{"compound": "trirutile-type MgBi2O6", "system": "Au on the Bi site, 1-in-8 replacement", "method": "r2SCAN", "substitution energy [eV]": 3.92}
{"compound": "FeGa", "space_group": "R-3m", "system": "Pb on the Fe site (site 1 of 3), 1-in-13 replacement", "method": "r2SCAN", "density of states within about 0.4 eV of the Fermi level [states/eV per atom]": 0.494, "spin polarisation near the Fermi level [%]": -38.20, "net spin moment of the cell [μB]": 28.51, "largest spin moment on one atom [μB]": 2.614}
{"compound": "ZrGaAl2", "space_group": "I4/mmm", "method": "PBEsol", "density of states within about 0.4 eV of the Fermi level [states/eV per atom]": 0.332}
{"compound": "Ta4Mn(110) surface", "space_group": "I4/m", "system": "10.2 Å thin film", "method": "r2SCAN", "surface energy [J/m²]": 2.86}
{"compound": "ScBi2S4Cl(010) surface", "space_group": "C2/m", "system": "9.8 Å thin film", "method": "SOGGA", "ionization energy [eV]": 5.69}
{"compound": "WAl5", "space_group": "P6_322", "system": "Sb on the W site, 1-in-8 replacement", "method": "r2SCAN", "substitution energy [eV]": 4.29}
{"compound": "Mg2GeSiN4", "space_group": "Pmn21", "system": "(010) surface, 11.4 Å film", "method": "HSE06", "calculated band gap [eV]": 3.18}
{"compound": "W5RuPt4", "space_group": "P4/mmm", "system": "(110) surface, 7.7 Å film", "method": "PBEsol", "calculated band gap [eV]": 0.00}
{"compound": "zinc molybdate(110) surface", "space_group": "P2/c", "system": "10.8 Å thin film", "method": "revTPSS", "ionization energy [eV]": 8.05}
{"compound": "Sr3Ca4Zn(110) surface", "space_group": "P4/mmm", "system": "13.7 Å thin film", "method": "r2SCAN", "density of states within about 0.2 eV of the Fermi level [states/eV per atom]": 1.097}
{"compound": "paratellurite (tellurium dioxide)", "system": "Na on the Te site, x_Na = 25%", "method": "HSE06", "remark": "doubtful: a missing or small moment may come from starting with too little spin, or none", "calculated widest gap near the Fermi level [eV]": 1.881, "calculated gap between filled and empty levels [eV]": 0.000, "experimental value": "undoped TeO2 (α, P41212): optical gap = 3.75 eV"}
{"compound": "MgTiZn", "space_group": "P4/nmm", "method": "HSE06", "remark": "doubtful: it includes the strain energy of another functional's geometry", "formation energy [eV per atom]": -0.08}
{"compound": "Zr5C4N(010) surface", "space_group": "Immm", "system": "9.3 Å thin film", "method": "PBEsol", "density of states within about 0.2 eV of the Fermi level [states/eV per atom]": 0.241}
{"compound": "Cu3Au-type Ni3Sn", "system": "Cr on the Sn site, 1-in-8 replacement", "method": "r2SCAN", "density of states within about 0.4 eV of the Fermi level [states/eV per atom]": 0.855, "largest spin moment on one atom [μB]": 2.564}
{"compound": "NbMo2Al8(100) surface", "space_group": "C2/m", "system": "9.1 Å thin film", "method": "r2SCAN", "density of states within about 0.2 eV of the Fermi level [states/eV per atom]": 0.493}
{"compound": "Co3NiSiGe", "space_group": "Pmn2_1", "system": "neutral Si vacancy, simulation box of 24 atoms", "method": "r2SCAN", "mean outward shift of the defect site's first shell of neighbours [Å]": -0.186, "largest shift of a host atom [Å]": 1.784}
{"compound": "BaMgBiH", "space_group": "P4/nmm", "method": "PBEsol", "lowest optical phonon at the zone centre (negative if imaginary) [cm⁻¹]": 59.17}
{"compound": "Ag4Cu5", "space_group": "Cm", "system": "Co on the Cu site (site 2 of 5), 1-in-20 replacement", "method": "r2SCAN", "density of states within about 0.4 eV of the Fermi level [states/eV per atom]": 0.294, "spin polarisation near the Fermi level [%]": -4.10, "net spin moment of the cell [μB]": 1.991, "largest spin moment on one atom [μB]": 1.956}
{"compound": "ScPdAuZn", "space_group": "F-43m", "system": "neutral Au-on-Pd antisite, 32-atom cell, from the pure elements", "method": "HSE06", "remark": "doubtful: it includes the strain energy of another functional's geometry", "formation energy [eV]": 0.62}
{"compound": "Y4Ge2N", "space_group": "I4/mmm", "method": "PBEsol", "volume [Å³ per atom]": 22.2}
{"compound": "PtAg5", "system": "slab model of the (10-10) surface, thickness ≈ 13 Å, indexed as {11-20} in the underlying hexagonal cell", "method": "r2SCAN", "density of states within about 0.2 eV of the Fermi level [states/eV per atom]": 0.263}
{"compound": "In3As2Sb", "space_group": "Pmm2", "system": "Se on the As site (site 2 of 3), x_Se = 25%", "method": "HSE06", "calculated gap between filled and empty levels [eV]": 0.000}
{"compound": "SnPt3S4Se4", "space_group": "P-3m1", "method": "HSE06+D3(BJ)", "remark": "doubtful: it includes the strain energy of another functional's geometry", "formation energy [eV per atom]": -0.45}
{"compound": "ScTiO(110) surface", "space_group": "P4/nmm", "system": "8.9 Å thin film", "method": "LDA", "remark": "doubtful: it includes the strain energy of another functional's geometry", "surface energy [J/m²]": 1.79}